DFT results

bulk InF₃ crystal in R-3c, etch reaction InF3(s) + 2 CH3CN(g) → InF3(CH3CN)2(g) by ωB97M-V//r2SCAN+rVV10 (remark: only r2SCAN+rVV10 has a lab check's verdict) => net reaction energy per atom removed 1.73 eV
hydroxylated monoclinic ZrO2(-111), with 4.5 bridging OH per nm², band of the O-H stretch of OH bonded to Hf and two Zr (one mode per cell) at the reacting site before the step O-HfCl3* + H2O → O-HfCl2(OH)* + HCl (earlier: HfCl4 binds at O-H and loses Cl as HCl), 1.3 nm² cell by rev-vdW-DF2 (remark: such values missed their lab check in r2SCAN+rVV10) => harmonic frequency 3596 cm-1
an adatom of Ni on free-standing monolayer MoS2 (2H) under 4% biaxial tension by rev-vdW-DF2 (remark: such values missed their lab check) => (+/0) defect level above the top of the valence band -0.25 eV, (+/0) defect level below the bottom of the conduction band 1.15 eV, defect level ε(+1/0) with respect to the vacuum level -6.19 eV
rhombohedral perovskite LaAlO₃, Sr_La-Hᵢ complex, in its lowest form at each charge by hybrid DFT (HSE06) (remark: rough, as the host's stress is far from linear; depends on the cell's size; not checked against measurements) => change in defect formation energy at -1.5% volumetric strain under hydrostatic deformation, charge state 0 58 meV, change in defect formation energy at +1.5% volumetric strain under hydrostatic deformation, charge state 0 -60 meV
a single Co adatom on Ta(110) with Pd in a quarter of its top layer by transition-state theory on PBEsol with r2SCAN+rVV10's prefactor (remark: not checked against measurements; functionals disagree on its spin; the added element's arrangement is assumed; the prefactor is assumed, and may be tenfold off) => exchange frequency per pathway with a surface atom at 25 °C 17 s⁻¹, exchange frequency per pathway with a surface atom at 100 °C 3200 s⁻¹, exchange frequency per pathway with a surface atom at 250 °C 1.3e+06 s⁻¹, exchange frequency per pathway with a surface atom at 400 °C 3.5e+07 s⁻¹
rutile GeO₂ with 3.7 substitutions per nm² (2 Cl for one O) on its originally clean (110) facet, removal of one surface atom as GeCl4(g), 1.07 nm² cell by HSE06//r2SCAN+rVV10 (remark: not checked against measurements; an upper bound; sensitive to the slab's thickness) => minimum removal energy over the sites sampled, any ligands coming from the surface 0.20 eV
polar orthorhombic (Pca21) Hf0.5Zr0.5O2 with Al on 6.25% of the cation sites, Ti on 3.12% of the cation sites and compensating vacancies on 1.56% of the O sites, stress-free, one quasi-random Zr15Hf14Al2TiO63 cell by hybrid DFT (HSE06) (remark: not checked against measurements) => direction-averaged optical permittivity 4.49
zinc-blende InP, diffusion of interstitial sulfur, path: the lowest for long-range travel, charge 0 by DFT (r2SCAN) (remark: this method missed its lab check) => lowest principal component of the activation elastic dipole tensor, transition state minus the orientation average of the ground state (positive if the crystal expands) -3.4 eV, middle eigenvalue of ΔP = P_saddle − ⟨P_ground state⟩, with ⟨ ⟩ the average over orientations (positive for lattice expansion) 3.0 eV, max. principal value of the migration dipole tensor, transition state minus orientational average of the ground state (> 0 for expansion) 3.7 eV
amorphous In-Ga-Zn oxide (In:Ga:Zn = 3:2:1), O atom (neighbours Ga at 1.88 Å (which has 4 O), Ga at 1.93 Å (4 O), In at 2.13 Å (6 O); 1.45 Å from the defect) at an O vacancy (charge +2; the missing O was bonded to 1 In and 2 Ga; nearest metals Ga at 1.7 Å, In at 2.3 Å, Ga at 2.9 Å, Ga at 3.0 Å and In at 3.5 Å) by r2SCAN ΔSCF (remark: not checked against measurements; a learned potential made the glass; without the cell's charged background, about 0.2 eV higher per unit of positive charge) => O 1s XPS binding energy shift vs. the mean over O atoms in the defect-free film 0.71 eV
amorphous In-Ga-Zn oxide (In:Ga:Zn = 2:1:3), hydroxyl's O at interstitial H (charge +1) by HSE06 ΔSCF on r2SCAN geometries (remark: a learned potential made the glass; without the cell's charged background, about 0.2 eV higher per unit of positive charge; some sites include a lasting rearrangement of the glass) => average O 1s binding energy of the 5 sites bonded to 1 In and 2 Zn minus the average for O in the defect-free film 1.27 eV, ΔE_B(O 1s) relative to the O average in the defect-free film (mean of the 5 sites coordinated to 3 Zn) 1.64 eV
sapphire (Al₂O₃), Ge_Al-V_O complex, net spin 1 μB at charge 0 and 0 μB at charge -1 by hybrid DFT (HSE06) (remark: such values missed their lab check) => spectral width of the emission at T = 0 K (h⁺ capture, initial q = -1) 0.69 eV
SiO2 on 4H-SiC(1-100), C atom (bonded to 1 C at 1.33 Å and 3 Si at 1.97 to 1.99 Å; bonded to the added C; 0.2 Å into the 4H-SiC from the interface) at interstitial C (charge 0; 1.0 Å into the amorphous SiO2 from the interface) in a stack by hybrid DFT (HSE06) (remark: one small model of the interface; includes a wider rearrangement of the stack; atoms move off their sites) => ground-state intrinsic atomic orbital (IAO) charge on the carbon atom -0.79 e